First-principles data

amorphous GaZnO_x (Ga/Zn = 5/1), Ga atom (bonded to 4 O; 3.57 Å from the defect) at an O vacancy (charge +2; the missing O was bonded to 3 Ga; nearest metals Ga at 1.8 Å, Ga at 1.9 Å, Ga at 2.6 Å, Ga at 3.2 Å and Ga at 3.3 Å)
functional: r2SCAN
remark: not checked against measurements; a learned potential made the glass; includes a lasting rearrangement of the glass; without the cell's charged background, about 0.2 eV higher per unit of positive charge; with the core hole its sign may differ
initial-state Ga 1s binding-energy shift (relative to its element's mean in the defect-free film): 0.34 eV
initial-state Ga 1s binding-energy shift (relative to the same atom without the defect): 0.35 eV

amorphous GaZnO_x (Ga/Zn = 2/1), Ga atom (bonded to 5 O; to 4 O without the defect; 3.91 Å from the defect) at an O vacancy holding two H (charge 0; as two H on metals; the missing O was bonded to 2 Ga and 2 Zn; nearest metals Ga at 2.2 Å, Ga at 2.4 Å, Zn at 2.5 Å, Zn at 2.6 Å and Ga at 3.6 Å)
functional: r2SCAN
remark: not checked against measurements; a learned potential made the glass; with the core hole its sign may differ
initial-state Ga 1s binding-energy shift (relative to its element's mean in the defect-free film): 0.34 eV
initial-state Ga 1s binding-energy shift (relative to the same atom without the defect): -0.23 eV

amorphous InGaO_x (In/Ga = 1/5), Ga atom (bonded to 4 O; 3.24 Å from the defect) at an O vacancy holding two H (charge +2; as one H on metal and a hydroxyl; the missing O was bonded to 3 Ga; nearest metals Ga at 1.8 Å, Ga at 2.1 Å, Ga at 2.1 Å, Ga at 3.1 Å and Ga at 3.6 Å)
functional: r2SCAN
remark: not checked against measurements; a learned potential made the glass; without the cell's charged background, about 0.2 eV higher per unit of positive charge; with the core hole its sign may differ
initial-state Ga 1s binding-energy shift (relative to its element's mean in the defect-free film): 0.39 eV
initial-state Ga 1s binding-energy shift (relative to the same atom without the defect): 0.29 eV